First-principles data

crystal & system & functional & remark & result \\
\hline
model SiOCH: methylated a-SiO$_2$, 2.8 Si-CH$_3$ nm⁻², 1.4 OH nm⁻² & reaction O-H* + HfCp2Me2 → O-Hf(C5H5)Me2* + CpH (HfCp2Me2 = bis(cyclopentadienyl)dimethylhafnium), 10 Pa gas pressure, 1.45 nm² cell & transition-state theory on HSE06-D3(BJ)//r2SCAN+rVV10 & r2SCAN+rVV10 missed its lab check on sticking probabilities; one patch of a glass that a learned potential made; the slab may have a lower form; with estimated vibrations & log10 of net reaction events per site per second at 150 °C, disregarding competing reactions -7.5; log10 of net reaction events per site per second at 250 °C, disregarding competing reactions -6.6; log10 of net reaction events per site per second at 350 °C, disregarding competing reactions -6.0; log10 of net reaction events per site per second at 450 °C, disregarding competing reactions -5.6 \\
a-Al$_2$O$_3$ with an OH site density of 7.2 sites/nm² & reaction O-H* + Mo(NtBu)2(NMe2)2 → O-Mo(NtBu)2(NMe2)* + HNMe2 (Mo(NtBu)2(NMe2)2 = bis(tert-butylimido)bis(dimethylamido)molybdenum) at a full inhibitor layer of butylphosphonic acid (bound by BuPO3H2 + OH* → PC4H10O3* + H2O; 5.4 per nm²), less one molecule per cell,, 10 Pa gas pressure, 1.11 nm² cell & transition-state theory on rev-vdW-DF2//r2SCAN+rVV10 & not checked against measurements; crowded by its periodic images; from a constrained structure, not a true saddle; one patch of a glass that a learned potential made; the final products' energy is unknown; the reference layer relaxed to a lower form; the slab has a lower form; with estimated vibrations & log10 of net reaction events per site per second at 150 °C, disregarding competing reactions -104.4; log10 of net reaction events per site per second at 250 °C, disregarding competing reactions -85.6; log10 of net reaction events per site per second at 350 °C, disregarding competing reactions -72.7 \\
bare tungsten(110) & reaction [C4H7O]* + Hf(NEtMe)4 → NEtMe* + [C4H7O]Hf(NEtMe)3* (Hf(NEtMe)4 = tetrakis(ethylmethylamido)hafnium) at a full inhibitor layer of butanal (bound by butanal → C4H7O* + ½ H2; 4.0 per nm²), 10 Pa gas pressure, 1.48 nm² cell & transition-state theory on optB88-vdW//r2SCAN+rVV10 & not checked against measurements; from a constrained structure, not a true saddle; the final products' energy is unknown; the top may be a constrained point on the way into the layer; with estimated vibrations & log10 of net reaction events per site per second at 150 °C, disregarding competing reactions -44.1; log10 of net reaction events per site per second at 250 °C, disregarding competing reactions -37.0; log10 of net reaction events per site per second at 350 °C, disregarding competing reactions -32.2 \\
a-HfO$_2$ with an OH site density of 6.7 sites/nm² & reaction O-H* + HfCp(NMe2)3 → O-Hf(C5H5)(NMe2)2* + HNMe2 (HfCp(NMe2)3 = (cyclopentadienyl)tris(dimethylamido)hafnium) at a full inhibitor layer of ethanethiol (bound by EtSH + OH* → C2H5S* + H2O; 3.3 per nm²), less one molecule per cell,, 10 Pa gas pressure, 1.19 nm² cell & transition-state theory on HSE06-D3(BJ)//r2SCAN+rVV10 & not checked against measurements; a lower path may exist; a spectator ligand has slipped on or left its metal; one patch of a glass that a learned potential made; with estimated vibrations & log10 of net reaction events per site per second at 150 °C, disregarding competing reactions -8.6; log10 of net reaction events per site per second at 250 °C, disregarding competing reactions -7.4; log10 of net reaction events per site per second at 350 °C, disregarding competing reactions -7.3 \\
bare ruthenium(0001) & reaction HfCp(OMe)3 → Hf(C5H5)(OMe)2* + OMe* (HfCp(OMe)3 = (cyclopentadienyl)trimethoxohafnium), 10 Pa gas pressure, 1.01 nm² cell & transition-state theory on optB88-vdW//r2SCAN+rVV10 & r2SCAN+rVV10 missed its lab check on sticking probabilities; the product can fall back, so it assumes a further step that takes 1 s; with estimated vibrations & log10 of net reaction events per site per second at 150 °C, disregarding competing reactions -0.9; log10 of net reaction events per site per second at 250 °C, disregarding competing reactions -0.8; log10 of net reaction events per site per second at 350 °C, disregarding competing reactions -0.9; log10 of net reaction events per site per second at 450 °C, disregarding competing reactions -2.8 \\
bare TiN(100) & reaction MoCl5 → MoCl4* + Cl* at a full inhibitor layer of pyridine (bound by pyridine → C5H4N* + ½ H2; 4.5 per nm²), 1.78 nm² cell, gas at 10 Pa & transition-state theory on r2SCAN+rVV10 & not checked against measurements; each molecule is taken to wait as the bound ion; from a constrained structure, not a true saddle; its electronic state is in doubt; the adsorbed precursor is ionized, so this holds only at about one per cell; the product can fall back, so it assumes a further step that takes 1 s; the top may be a constrained point on the way into the layer; with estimated vibrations & log10 of net reaction events per site per second at 250 °C, disregarding competing reactions 2.7; log10 of net reaction events per site per second at 400 °C, disregarding competing reactions 1.7; log10 of net reaction events per site per second at 550 °C, disregarding competing reactions 1.1 \\
NH$_2$/NH-terminated amorphous Si$_3$N$_4$ (4.3 NH$_2$/nm², 4.3 NH/nm²) & reaction [CHO2]* + Ru(EtCp)2 → EtCp* + [CHO2]Ru(EtCp) (Ru(EtCp)2 = bis(ethylcyclopentadienyl)ruthenium) at a full inhibitor layer of HCOOH (bound by HCOOH + NH2* → CHO2* + NH3; 4.3 per nm²), less one molecule per cell,, 10 Pa gas pressure, 1.16 nm² cell & transition-state theory on ωB97M-V//r2SCAN+rVV10 & not checked against measurements; a higher saddle may lie on the way; crowded by its periodic images; from a constrained structure, not a true saddle; its edge-sharing tetrahedra may be unusually reactive; one patch of a glass that a learned potential made; the slab has a lower form; with estimated vibrations & log10 of net reaction events per site per second at 150 °C, disregarding competing reactions -40.9; log10 of net reaction events per site per second at 250 °C, disregarding competing reactions -33.4; log10 of net reaction events per site per second at 350 °C, disregarding competing reactions -28.2 \\